Simulation summary

## ScZn2Ge (P4/mmm), neutral scandium monovacancy (VSc), 32-atom cell
DFT-r2SCAN results
mean outward shift of the defect site's first shell of neighbours: -0.133 Å
largest shift of a host atom: 0.180 Å

## La2Ti2O7 (C2/m)
DFT-HSE06 results
calculated band gap: 5.8 eV
experiment: La2Ti2O7 (P21): optical gap 4.0 eV

## zinc-blende indium arsenide, substitutional molybdenum on the indium site (MoIn), 1 in 16
DFT (LDA) results
remark: doubtful
substitution energy: 2.7 eV

## ScMnRh2 (Fm-3m), substitutional gold on the rhodium site (AuRh), 1 in 16
DFT-HSE06 results
density of states within about 0.4 eV of the Fermi level: 0.262 states/eV per atom
spin polarisation near the Fermi level: -15.60 %
largest spin moment on one atom: 4.341 μB

## Mg5Ag4Cu (P4/mmm), neutral magnesium monovacancy (VMg) (site 3 of 3), 40-atom cell
BEEF-vdW results
density of states within about 0.4 eV of the Fermi level: 0.299 states/eV per atom

## Ti4AlSiN2 (P-6m2), neutral nitrogen monovacancy (VN), 32-atom cell
r2SCAN+D3(BJ)-ATM results
density of states within about 0.4 eV of the Fermi level: 0.487 states/eV per atom

## LaIr2GaGe (P4/nmm)
PET-OMat-S (machine-learned potential) results
elastic constant C44: 45.26 GPa
Poisson's ratio (Hill average): 0.366
longitudinal speed of sound in a polycrystal: 4.096 km/s
transverse speed of sound in a polycrystal: 1.884 km/s
elastic Debye temperature: 236.5 K

## Mg2PtSn (P63/mmc), (11-20) surface, 11.5 Å film
r2SCAN+SOC results
surface energy: 0.9 J/m2

## Ta2Ru3Rh3 (Pm)
DFT-HSE06 results
formation energy: -0.5 eV/atom

## B2PN (Amm2)
RPA@r2SCAN results
energy of mixing from BN and BP in the Fmm2 structure: 421.0 meV/atom

## Sb3Se4 (C2/m), 2D slab, 2 layers
r2SCAN+D3(BJ) results
remark: doubtful: the cells may differ in a second way, such as a distortion that only some of them made, so their differences needn't come from the stated change
density of states within about 0.2 eV of the Fermi level: 0.203 states/eV per atom

## La2Pd4AgSb3 (P-4m2)
DFT-r2SCAN results
lattice constant a: 4.587 Å
lattice constant c: 10.61 Å